{"formula": "amorphous In-Ga oxide (In:Ga = 2:1)", "case": "Ga atom (neighbours O at 1.85, 1.87, 2.03 and 2.08 Å; H at 1.80 Å; nearest metal In at 3.20 Å; 1.8 Å from the defect) at an O vacancy holding one H (charge -1; as H on metal; the missing O was bonded to 2 In and 1 Ga; nearest metals Ga at 1.9 Å, In at 2.2 Å, In at 2.3 Å, In at 3.0 Å and In at 3.6 Å)", "xc": "r²SCAN", "remark": "not checked against measurements; a learned potential made the glass; it may ionize in a larger cell; metals trap two of the electrons, and in HSE06 such forms are almost never as stable as charge +1; includes a lasting rearrangement of the glass; without the cell's charged background, about 0.2 eV higher per unit of positive charge; with the core hole its sign may differ", "Ga 1s XPS binding energy shift (initial-state approximation) referenced to the mean of all Ga sites in the defect-free film [eV]": 0.71, "Ga 1s binding energy shift without final-state effects, relative to the same atom in the absence of the defect [eV]": 0.58}
{"formula": "gas-phase ligand exchange Ni(acac)2 + Al(CH3)2Cl → Ni(acac)Cl + Al(acac)(CH3)2", "case": "acac: acetylacetonate", "xc": "ωB97X-D3(BJ)", "remark": "a ground state's spin is unsure", "298 K reaction entropy at 1 bar [J/(mol K)]": -4.8, "ΔZPE_rxn [kJ/mol]": 1.7}
{"formula": "Mo(C6H6)2* → Mo(C6H6)* + C6H6* on tetragonal MoSi2(112) (Si-terminated) with 6.1 Cl/nm² preadsorbed", "case": "1.65 nm² cell", "xc": "optB88-vdW//rev-vdW-DF2", "remark": "the same calculation in rev-vdW-DF2 missed its lab check on clean surfaces' barriers; the surface itself rearranges; includes a transfer of charge that depends on the cell, and is probably overstated; the barrier may be too high, as the path starts above the reactants' lowest state; the layer rearranges into a higher form than its reference, and a lower one may exist; the search may have missed a lower arrangement of the layer; may include a further rebuilding of the surface; only an estimate, as no saddle converged", "activation energy (E_a) relative to the adsorbed reactant state [eV]": 2.55}
{"formula": "non-crystalline HfO2 carrying 6.7 OH per nm² of surface", "case": "C atom (in a molecule with no bond to the surface; bonded to 3 H and C; one of 2 alike) of intact adsorbed Ru(EtCp)2, coverage 0.84 per nm²", "xc": "HSE06 ΔSCF on r2SCAN+rVV10 geometries", "remark": "not checked against measurements; one small patch, and a learned potential made the glass", "core-level C 1s binding-energy shift (relative to C bonded to 3 H and C in gaseous Ru(EtCp)2) [eV]": -1.11}
{"formula": "α-cristobalite SiO2(101) with 4.9 single silanols per nm²", "case": "band of the Si-O stretch of OH bonded to Hf and Si (mixed with the torsion of OH bonded to Si; 2 modes per cell) at the reacting site before the step Hf-O-H* + AlMe3 → Hf-O-AlMe2* + CH4 (earlier: HfCl4 binds at O-H and loses Cl as HCl, then H2O replaces the grafted group's Cl with OH, releasing HCl (three times)), 1.6 nm² cell", "xc": "r2SCAN+rVV10", "remark": "not checked against measurements", "IR band intensity per simulation cell (electric field along the surface normal) [km/mol]": 31}
{"formula": "cubic In2O3", "case": "Br atom occupying an O lattice site (Br_O), charge +2, spin 1/2, about C1 symmetry, nucleus: In with 6 O at 2.11 to 2.27 Å, 2.27 Å from the atom with the most spin", "xc": "HSE06", "NQCC of ¹¹⁵In [MHz]": 158, "quadrupolar asymmetry parameter η_Q": 0.67, "Voronoi atomic spin population ρ [electrons]": -0.006, "local s-channel spin population (PAW-sphere projection) [electrons]": -0.003, "integrated p spin density inside the atomic PAW sphere [electrons]": -0.004}
{"formula": "Si–O bond cleavage in Si(OH)3-OHf(OH)3 (hafnium silicate cluster model) by HF2⁻ in aqueous solution", "case": "3 further explicit waters, etchant at 1 mol/L, associative path", "xc": "LC-ωPBE-D3(BJ)/SMD//B3LYP-D4", "remark": "this method missed its lab check; the change with temperature is unreliable; the metal has fewer neighbors than in many solids, so may react far more easily than its film; the metal may hold too few waters; forms with a further bridge, which can be much lower, were left out", "log10(k_Eyring/s⁻¹) per bond at 80 °C with 1 mol/L etchant": 3.5}
{"formula": "amorphous LaAlO3", "case": "reaction La-O + HCl → La-Cl + H-O of one molecule with one La-O bond, at one 2.7 Å bond picked as typical, with the attacked La bonded to 7 O, and the leaving O to 2 Al and 2 La at angles of 77°, 92° and 134° to the bond", "xc": "PBE0-D3(BJ) on r2SCAN+rVV10 geometries", "remark": "a learned potential made the glass; the molecule falls apart with no barrier; the attacked bond doesn't fully break", "theoretical product-state energy gap of the cell at the Gamma point [eV]": 5.92}
{"formula": "alpha-Al2O3", "sg": "R-3c", "case": "C on O's site next to Hf on Al's site, in its lowest form at each charge", "xc": "r²SCAN", "remark": "not checked against measurements", "relaxation volume of the defect with charge 0 [Å^3]": 15.3}
{"formula": "gas-phase ligand exchange Ti(CH3)2Cp2 + SiH2Cl2 → Ti(CH3)Cp2Cl + SiH2ClCH3", "xc": "PBE0-D3(BJ)//ωB97X-D3(BJ)", "remark": "not checked against measurements", "Δ_rH(298 K) [kJ/mol]": -102.9}
{"formula": "Fe", "sg": "Im-3m", "case": "B trapped at a vacancy, ferromagnetic, B next to 14 Fe", "xc": "RPBE", "net Bader charge of boron [e]": -0.60, "B Bader volume [Å^3]": 10.7, "local magnetic moment on B [μB]": 0.16, "defect-induced change in the total magnetic moment [μB]": -0.5}
{"formula": "individual V atom on the (100) surface of Pt", "xc": "transition-state theory on PBEsol with r2SCAN+rVV10's prefactor", "remark": "the same calculation in r2SCAN+rVV10 missed its lab check on barriers; functionals disagree on its spin", "Γ_hop per path in the easiest direction at 25 °C [s⁻¹]": 1.2e-12, "Γ_hop per path in the easiest direction at 100 °C [s⁻¹]": 1.1e-07, "Γ_hop per path in the easiest direction at 250 °C [s⁻¹]": 0.049, "Γ_hop per path in the easiest direction at 400 °C [s⁻¹]": 67}
{"formula": "amorphous hydrogenated silicon carbide (a-SiC:H) containing 42 at.% hydrogen (Si40C44H60 model)", "case": "reaction Si-Si + H2S → Si-SH + H-Si of one molecule with one Si-Si bond, at one 2.21 Å bond picked for a low transition state, with the attacked Si bonded to 1 H, 2 C and 1 Si, and the leaving Si to 3 C and 1 Si at angles of 88°, 100° and 115° to the bond, before the molecule comes", "xc": "r2SCAN+rVV10", "remark": "the glass is a bond-switching model", "Bader charge on the attacked Si atom [e]": 1.71, "atoms-in-molecules (AIM) net charge of the leaving silicon [e]": 2.24}
{"formula": "TaB2", "sg": "P6/mmm", "case": "vacancy-mediated migration of Sb, on Ta's site, paired with a vacancy of Ta", "xc": "r²SCAN", "remark": "not checked against measurements; the ideal crystal is unstable in this method; activation energies built on it missed their lab check", "activation energy for migration within the (001) plane [eV]": 5.45, "upper bound on the migration barrier for three-dimensional diffusion [eV]": 7.62, "highest transition-state energy among the impurity hops, referenced to the ground-state impurity–vacancy complex [eV]": 1.82}
{"formula": "CdTe (F-43m) at a substitutional Al doping level of 2.3×10²⁰ cm⁻³ (Cd-site dopant fraction x = 1.56%)", "case": "periodic array of neutral dopants, at the undoped r2SCAN+rVV10 lattice, no spin-orbit coupling", "xc": "r²SCAN", "remark": "the same calculation in HSE06 missed its lab check", "theoretical bandgap shift of the undoped host with the same number of added electrons and a uniform compensating background [eV]": -0.005, "upward shift of the absorption onset energy (pristine host, same electron density, uniform neutralising background) [eV]": 0.846, "optical mass of the pristine host at the same free-electron density with compensating jellium [mₑ]": 0.275, "bare plasma frequency ω_p of the dopant-free host with equally many electrons in jellium [eV]": 1.06}
{"formula": "HF attack on cluster-modeled low-k organosilicate (Si(OH)3-CH3) in water with Si-C bond rupture", "case": "6 further explicit waters, etchant at 1 mol/L, associative path", "xc": "ωB97M-V/SMD//B3LYP-D4", "remark": "this method missed its lab check", "gas-phase electronic contribution to the activation free energy at 25 °C [kJ/mol]": 87.4, "implicit solvation contribution to the free energy barrier at 25 °C [kJ/mol]": 13.2, "ZPE contribution to ΔG‡ at 25 °C [kJ/mol]": 8.1, "thermal enthalpy correction to ΔG‡ (excluding ZPE) at 25 °C [kJ/mol]": -1.8, "contribution of the entropy of activation to ΔG‡ at 25 °C (−TΔS‡) [kJ/mol]": 57.6}
{"formula": "Si4O5N2 on (001) silicon", "case": "O atom (bonded to 2 Si at 1.60 to 1.61 Å with an angle of 142°; 3.5 Å from the defect's centre; 4.2 Å into the amorphous Si4O5N2 from the other interface) at an N dangling bond (backed by two Si) with O in place of the N (charge 0; 3.6 Å into the amorphous Si4O5N2 from the interface) in a stack", "xc": "r2SCAN ΔSCF on HSE06 geometries", "remark": "atoms' shifts narrowly missed their lab check; one small model of the interface", "O 1s BE shift (reference: mean peak position inside the amorphous Si4O5N2, defect absent) [eV]": -0.20}
{"formula": "Si2N2O", "sg": "Cmc21", "case": "B on Si's site next to O on N's site, charge +1, spin 1/2, about C1 symmetry, nucleus: O with 1 B at 1.35 Å and 1 Si at 1.66 Å, 2.47 Å from the atom with the most spin", "xc": "DD-PBE0 on HSE06 geometries", "isotropic ¹⁷O hyperfine constant A_iso [MHz]": -8.81, "¹⁷O dipolar hyperfine coupling T (A∥ = a_iso + 2T) [MHz]": -5.80, "C_Q(¹⁷O) [MHz]": -6.17, "Voronoi atomic spin population ρ [electrons]": 0.030}
{"formula": "diamond (C)", "case": "B interstitial (B_i), net spin 1 μB at charge 0 and 0 μB at charge -1", "xc": "DD-r2SCAN", "remark": "the same atoms are lower as another defect; may be a broken-symmetry spin state; it has rearranged away from the named sites", "charge-state transition level (0/-) referenced to the VBM [eV]": 3.06, "charge-state transition level (0/-) under the CBM [eV]": 2.53}
{"formula": "bare Ta(110)", "case": "ordered monolayer of the phosphonic acid C2H7O3P (R-PO(OH)2 → RPO3H* + ½ H2, R = ethyl)", "xc": "rev-vdW-DF2", "remark": "not checked against measurements; a small difference, which magnifies errors", "ΔE_rxn per additional molecule for a coverage change from 3.72 to 4.35 nm⁻² (exothermic if negative) [eV]": -3.3, "ΔE_rxn per additional molecule for a coverage change from 4.35 to 5.21 nm⁻² (exothermic if negative) [eV]": -2.4}
{"formula": "non-crystalline GeSe2", "case": "reaction Ge-Se + HBr → Ge-Br + H-Se of one molecule with one Ge-Se bond, at one 2.39 Å bond picked for a low transition state, with the attacked Ge bonded to 4 Se, and the leaving Se to 2 Ge at an angle of 103° to the bond", "xc": "r2SCAN+rVV10", "remark": "barely checked against measurements; a learned potential made the glass; probably about 0.2 eV too low, to judge by coupled cluster on molecules; the highest of 3 saddles; a higher saddle may lie on the way; counted from a lower form of the glass", "relative TS energy ΔE_TS (w.r.t. the gas-phase reactant and guest-free glass) [eV]": 0.19}
{"formula": "isolated W adatom on Cl-terminated Si(100)-(2×1) (one Cl per dimer atom)", "case": "including any reaction with the surface", "xc": "HSE06+D3(BJ)//r2SCAN+rVV10", "remark": "the same calculation in r2SCAN+rVV10 missed its lab check; an atom lies within the surface; it reacts with the surface, and a lower structure may well be missing", "adatom adsorption energy vs. free atom, sign chosen so that positive means bound [eV]": 5.09}
{"formula": "OH adsorbed on single-layer MoSe2 without a substrate", "case": "coverage 0.66 per nm², intact", "xc": "ωB97M-V//r2SCAN+rVV10", "remark": "not checked against measurements; the program warned about an electronic state; at best metastable, as a reacted form is lower in r2SCAN+rVV10", "ΔE_ads (negative means binding) [eV]": -0.35}
{"formula": "bond-breaking step MoOF4* → MoOF3* + F* on oxygen-precovered molybdenum (110), 10.7 O nm⁻²", "case": "1.12 nm² cell", "xc": "RPBE//rev-vdW-DF2", "remark": "the layer has a lower arrangement that the search missed; the layer rearranges into a higher form than its reference, and a lower one may exist", "saddle-point energy with respect to the gaseous reactant [eV]": 0.23, "ΔΔE_TS (covered − clean, each vs. gas phase) [eV]": 1.87}